Calculated properties

Within the study of adsorption in the RPA (on RPBE's orbitals and r²SCAN+rVV10's structures), a (0001)-oriented surface of TlKCO3 (P-3m1) (sites: 1) is found to have an adsorption energy of H2O in the RPA of -0.38 eV. La2I2Br (R-3m) was studied in r²SCAN+rVV10, where its shear modulus equals 8 GPa and its Young's modulus equals 21 GPa. Within TASK, RbGeIO6 (P312) is found to have a theoretical excess of the least direct gap over the band gap in TASK of 0.11 eV. HfSc8N6 (R-3) was studied in r²SCAN+rVV10, where its shear modulus equals 80 GPa and its Young's modulus equals 201 GPa. A Cu_{Zn} center in Sn2ZnO5 (Cmcm) was studied in r²SCAN, against HSE06's band edges, where its defect's donor level, below the conduction-band bottom equals 1.73 eV and its defect's deepest level, from the nearer band edge equals 1.01 eV. HgCs2Te (Fm-3m) was studied in r²SCAN+rVV10, where its bulk modulus equals 15 GPa. Within r2SCAN, a V_{Mn} (q = 0) center in Mn2PrGe2 (I4/mmm) (remark: 4f moments left out) is found to have a change of the net moment by a vacancy of 4.09 μB. Within HSE06, UMgSr2O6 (P2_1/c) is found to have a complexity factor of the electrons in HSE06 of 0.0, a least vertical distance from the electrons' band to the next, near its edge, in HSE06 of 0.00 eV, an assured complexity factor of the electrons in HSE06 of 0.0, an assured density-of-states mass of the electrons in HSE06 of 14.79 mₑ and a least vertical distance from the electrons' band to the next, near its edge, in HSE06, up to 5 eV of 0.00 eV. A N_{S} center in CdAg2SiSe3S (Cm) was studied in the study of a defect (r²SCAN+rVV10, against HSE06's band edges), where its defect's formation energy in mid-gap, under the growth that favours it equals 2.50 eV and its defect's formation energy in mid-gap on its cheapest site, under the growth that favours it equals 2.50 eV. AlBi7Ge8Te20 (P3m1) was studied in r²SCAN+D4, where its formation energy equals -0.16 eV per atom. Within r²SCAN+rVV10, the (310) surface of SrZr3N4 (Pm-3m) is found to have a surface energy of 1.25 J/m². Ce2CoSb4 (P-4m2) was studied in r²SCAN+rVV10, where its magnetic moment equals 0.00 μB per atom. LaSiBr (P-3m1) was studied in r²SCAN+D4, where its density equals 4.90 g/cm³, its energy above competing phases equals -7 meV/atom and its states at Fermi level equals 0.28 per eV per atom. Within HSE06, Sn2SiSe6 (Ibam) is found to have a theoretical band gap of 1.90 eV. Ta2SrBaO7 (Cmcm) was studied in r²SCAN+rVV10, where its density equals 7.42 g/cm³, its energy above competing phases equals 19 meV/atom and its cohesive energy equals 7.07 eV/atom. The (001) surface of HfNi12Ga3 (P4/mmm) was studied in r2SCAN, where its surface energy equals 2.23 J/m².